DFT results

Calculations on an In atom (bonded to 6 O; 3.34 Å from the defect) at an O vacancy holding one H (charge -1; as H on metal; the missing O was bonded to 3 In and 1 Ga; nearest metals Ga at 1.6 Å, In at 2.2 Å, In at 2.4 Å, In at 2.5 Å and Ga at 3.4 Å) in a-InGaZnO (In:Ga:Zn = 2:1:2) with r2SCAN meta-GGA (remark: not checked against measurements; a learned potential made the glass; the structure isn't a minimum in HSE06; it may ionize in a larger cell; metals trap two of the electrons, and in HSE06 such forms are almost never as stable as charge +1; without the cell's charged background, about 0.2 eV higher per unit of positive charge; with the core hole its sign may differ) yield an initial-state In 1s core-level binding energy shift relative to the In average in the defect-free film of -0.50 eV and a defect-induced initial-state shift in the In 1s binding energy of the same atom of 0.01 eV. Calculations on CsCl-structured RuSi(110) with a thin TiN capping layer made by melt-quenching (layer atom density 44 per nm², sample mean (N = 2), simulation cell area 96 Å²) with r²SCAN + Boltzmann transport (remark: this method missed its lab check on pure metals; a learned potential made the layer; so thin a layer can crystallize, which makes the result depend on the cell; a wider cell would probably scatter more) yield a surface diffuseness 1 − p (0 = fully specular) of 0.522, a one surface's contribution to (ρ − ρ_0)d in a thick film, averaged over all current directions of 17.13 μΩ cm nm, a Δρ·d per surface, thick-film limit, I ∥ [001] of 13.68 μΩ cm nm and a Δρ·d per surface, thick-film limit, I ∥ [1-10] of 20.71 μΩ cm nm. With HSE06 on r²SCAN geometries, we obtain for an O atom (bonded to 1 In and 2 Ga; 3.38 Å from the defect) at an O vacancy (charge 0; the missing O was bonded to 1 In, 1 Ga and 1 Zn; nearest metals In at 1.6 Å, Ga at 1.6 Å, Zn at 2.7 Å, Zn at 3.1 Å and Ga at 3.4 Å) in a-InGaZnO4 (remark: such values missed their lab check; a learned potential made the glass; the sign means little, as η is near 1) a ¹⁷O quadrupole coupling C_Q (eQV_zz/h) of 4.62 MHz. Calculations on the band of the symmetric N-H stretch of weakly hydrogen-bonded NH2 bonded to Si (4 modes per cell) at the reacting site before the step N-MoF5* + NH3 → N-MoF4(NH2)* + HF (earlier: MoF6 binds at N-H and loses F as HF; one surface proton had also moved) on β-Si3N4(0001) with NH2 and NH coverages of 6.0 and 6.0 nm⁻² (slab model with a cell area of 1.5 nm²) with DFT (PBEsol) (remark: not checked against measurements) yield an out-of-plane IR intensity per cell of 19 km/mol. Calculations on Mn at the Σ11 (113)[1-10] symmetric tilt grain boundary in fcc Ir (substituting for Ir, 8.16 solute atoms per nm²) with r²SCAN + Landauer transport (remark: this method missed its lab check on pure metals' clean boundaries; what a magnetic solute adds depends strongly on the functional; may not be converged) yield a ΔRA relative to the clean boundary of 0.361 fΩ m², an AR of 0.645 fΩ m², an electron reflection coefficient R (mean) of 56.7 % and a Landauer conductance divided by cross-sectional area of 0.8792 ×10¹⁵ S/m². Calculations on the aqueous cleavage of the Si-O bond of Si(OH)2-O in the ring Si(OH)2O(SiH2O)4 (a cluster model of SiO2) by water (helped by H3PO4) (3 additional explicit H₂O, etchant at 1 mol L⁻¹, associative reaction path) with LC-ωPBE-D3(BJ)/SMD//B3LYP-D4 (remark: this method missed its lab check; the change with temperature is unreliable) yield a log10 of the Eyring rate constant per bond (s⁻¹) at 80 °C and 1 M etchant of -1.3 and a log10 of the Eyring rate constant per bond (s⁻¹) at 160 °C and 1 M etchant of -0.8. With ωB97M-V/C-PCM//B3LYP-D4, we obtain for the aqueous cleavage of the Si-Si bond of Si(SiH3)(NH2)(OH)-SiH3 (a cluster model of silicon with nitrogen) by water (3 additional explicit water molecules, pure water, associative mechanism) (remark: this method missed its lab check) a Δ‡G at 25 °C (greatest increase from the reactants or any preceding local minimum) of 77.3 kJ/mol and a per-bond log10 TST rate (rate in s⁻¹) in water alone at T = 25 °C of -0.8. With r²SCAN-D4//ωB97X-D3(BJ), we obtain for gaseous Bi(SH)2 (name: bis(sulfanyl)bismuth) (remark: not checked against measurements) a vertical ionization potential of 7.59 eV, an adiabatic ionization energy (AIE) of 7.27 eV, an electron affinity at the fixed neutral geometry of 1.52 eV, an adiabatic electron affinity (EA_a) of 1.88 eV and an anion vertical detachment energy of 2.00 eV. With harmonic transition-state theory on RPBE//rev-vdW-DF2, we obtain for the elementary step BBr3* + * → BBr2* + Br* on Mo(110) (remark: the saddle is mainly another motion than the bond's breaking; a reactant or product has no intact minimum) a log₁₀ of the forward rate constant k_f (s⁻¹) at 200 °C of 11.1, a log₁₀ of the forward rate constant k_f (s⁻¹) at 300 °C of 11.3, a log₁₀ of the forward rate constant k_f (s⁻¹) at 400 °C of 11.5 and a log10 of the reaction probability per gas-surface collision at 300 °C of -6.1. Calculations on a C atom (in C2H6ClSi; bonded to 3 H and Si, and to Ru of the surface) of reacted SiMe2Cl2 (split into C2H6ClSi (on Ru) and Cl (on Ru)) on clean Ru(0001) surface (adsorbed at a surface density of 0.99 × 10¹⁴ per cm²) with r²SCAN ΔSCF on r²SCAN+rVV10 geometries (remark: its lab check passed, but had no case like this; other products may be lower) yield a C 1s core-level binding energy relative to E_F (calibrated against one experimental peak) of 283.69 eV. With HSE06 hybrid DFT, we obtain for N at the O position neighboring P at the Si position (N_O–P_Si) in quartz (O2Si) [P3_221, no. 154] (charge +1, spin 1/2, about C1 symmetry, nucleus: O with 1 P at 1.53 Å and 1 Si at 1.68 Å, 2.67 Å from the atom with the most spin) an oxygen-17 hyperfine interaction tensor eigenvalue closest to zero of -0.58 MHz, an intermediate-magnitude principal value of the ¹⁷O hyperfine tensor of 2.31 MHz, a largest-magnitude principal value of the ¹⁷O hyperfine tensor of 3.11 MHz and a core-polarisation term of the isotropic ¹⁷O HFCC of 0.43 MHz. Calculations on a slab model of the orthorhombic Pca21 HfO2 (111) surface (free-standing, 5 cation layers) (polar axis along c, under +3% biaxial strain, 1 OH⁻ adsorbed on the positive surface and 1 H⁺ on the negative surface per 48 Å² cell) with r²SCAN+rVV10 (remark: not checked against measurements) yield an average bond length of 2-fold coordinated O at the positive polar surface of 2.02 Å, an average Bader charge on O atoms bonded to 2 cations at the positively polarized surface of -1.30 e, an average bond length of 3-fold coordinated O at the positive polar surface of 2.15 Å, an average Bader charge on O atoms bonded to 3 cations at the positively polarized surface of -1.33 e, an average bond length of 4-fold coordinated O at the positive polar surface of 2.18 Å and an average Bader charge on O atoms bonded to 4 cations at the positively polarized surface of -1.34 e. With scalar-relativistic LDA, we obtain for the arsenic–thallium neutral-atom pair in isolation (pair energy minus the sum of the isolated-atom energies, lowest state found) (remark: not checked against measurements; lacks spin-orbit coupling, which matters here) a pair potential V(r) at r = 1.1 Å of 136.0 eV, a pair potential V(r) at r = 1.2 Å of 85.17 eV, a pair potential V(r) at r = 1.3 Å of 53.59 eV, a pair potential V(r) at r = 1.4 Å of 33.59 eV, a pair potential V(r) at r = 1.5 Å of 20.72 eV and a pair potential V(r) at r = 1.6 Å of 12.37 eV. With rev-vdW-DF2 with HSE06 band edges, we obtain for La at the Si position (La_Si) in zircon-type HfO4Si (each chemical potential set to the energy per atom of the pure element) (remark: not converged with the cell's size; not checked against measurements) a defect formation energy E^f for a mid-gap Fermi level of 4.50 eV and an equilibrium charge state for a mid-gap Fermi level of -1 e. With harmonic transition-state theory on optB88-vdW//rev-vdW-DF2, we obtain for the elementary step SiCl(CH3)3* + * → Si(CH3)3* + Cl* on W(110) (remark: the same calculation in rev-vdW-DF2 missed its lab check on barriers) a log₁₀ of the forward rate constant k_f (s⁻¹) at 200 °C of 6.9, a log₁₀ of the forward rate constant k_f (s⁻¹) at 300 °C of 7.8, a log₁₀ of the forward rate constant k_f (s⁻¹) at 400 °C of 8.5, a log10 of the backward rate constant in site⁻¹ s⁻¹ at 300 °C and unit coverages of -1.9 and a log10 of the reaction probability per gas-surface collision at 300 °C of -2.0. With PBEsol on HSE06 geometries, we obtain for an O vacancy (charge +2; 5.4 Å into the amorphous Al2O3 from the interface; nearest its centre are Al at 2.5 Å, O at 2.6 Å and O at 2.6 Å) in a stack of amorphous Al2O3 on β-Ga2O3(-201) (remark: atoms' shifts narrowly missed their lab check; one small model of the interface; the glass has partly ordered; includes a wider rearrangement of the stack; atoms move off their sites) an initial-state contribution to the defect-induced O 1s binding-energy shift of an atom 3.0 Å from the defect's center of 0.93 eV, an initial-state contribution to the defect-induced O 1s binding-energy shift of an atom 3.1 Å from the defect's center of -0.45 eV, an initial-state contribution to the defect-induced O 1s binding-energy shift ΔE_B of an individual atom 3.2 Å from the defect center (algebraically 3rd highest of 3 distinct shifts at that distance) of 0.16 eV, a defect-induced O 1s XPS binding energy shift in the initial-state approximation for an atom located 3.2 Å from the center of the defect, ranked 2nd of the 3 types there in descending order of value of 0.24 eV, a defect-induced initial-state O 1s binding-energy shift for one atom 3.2 Å from the defect center (highest value among 3 site types at that distance) of 0.46 eV and an initial-state contribution to the defect-induced Al 2p binding-energy shift of an atom 3.2 Å from the defect's center of 0.20 eV.